First-principles data

## Co3 Mn5 (space group P4/mmm)
DFT (r2SCAN) results
formation energy per atom: -0.19 eV atom⁻¹

## Ir1 Ni8 (space group I4/mmm)
DFT (r2SCAN) results
formation energy per atom: 0.01 eV atom⁻¹

## Cr1 O6 Pd1 Ti1 (space group P42nm)
r2SCAN+U results
G: 88 GPa
tensile modulus: 234 GPa

## Be1 Fe1 Pt2 (space group I4/mmm)
DFT (r2SCAN) results
computed energy band gap: 0.00 eV